HSE gives Ba₃Cu₆Si₂Ge [#12] an enthalpy of formation of -0.29 eV per atom.